DFT results

According to TASK, an N dangling bond (backed by two Si) near the interface of Si3N4 on Si(001) (3.1 Å into the amorphous Si3N4 from interface 1) (remark: one site in one model; shallow levels aren't counted) has a stable charge across the gap of Si of -1 e. According to DFT-HSE06, Pd2Sn (space group Pnma) (r2SCAN structure, axes b < a < c) has a product ρλ of resistivity and mean free path (constant mean free path, along a) of 13.9 ×10⁻¹⁶ Ω m², a product ρλ of resistivity and mean free path (constant mean free path, along b) of 12.1 ×10⁻¹⁶ Ω m², a product ρλ of resistivity and mean free path (constant mean free path, along c) of 18.2 ×10⁻¹⁶ Ω m² and a product ρλ of resistivity and mean free path (constant mean free path, from the conductivity's mean over directions) of 14.4 ×10⁻¹⁶ Ω m². At the LAK on r²SCAN geometries level, an In atom (neighbours O at 2.08, 2.11, 2.17, 2.23, 2.39 and 2.54 Å; nearest metal In at 3.22 Å; 6.06 Å from the defect) at an O vacancy (charge +1; the missing O was bonded to 3 In and 2 Zn; nearest metals In at 2.4 Å, Zn at 2.4 Å, In at 2.5 Å, Zn at 2.5 Å and In at 2.6 Å) in amorphous In-Ga-Zn oxide (In:Ga:Zn = 4:1:1) (remark: a learned potential made the glass; it may ionize in a larger cell; this form is never the stable one in HSE06) shows a net s spin on the atom (in its PAW sphere) of 0.003 electrons, a net p spin on the atom (in its PAW sphere) of 0.001 electrons and a net d spin on the atom (in its PAW sphere) of 0.000 electrons. At the DFT-HSE06 level, a cobalt dopant on a zinc site (CoZn) in wurtzite zinc monoxide (charge +1, spin 2, about Cs symmetry, nucleus: Co with 4 O at 1.86 to 1.89 Å, part of the defect and with the most spin) (remark: transition-metal guests' couplings missed their lab check; the orbital term is left out, and may be large) shows a principal ⁵⁹Co hyperfine value (smallest in size) of -67.4 MHz, a principal ⁵⁹Co hyperfine value (middle in size) of -204 MHz, a principal ⁵⁹Co hyperfine value (largest in size) of -206 MHz and a core-polarization part of the isotropic ⁵⁹Co hyperfine coupling of -198 MHz.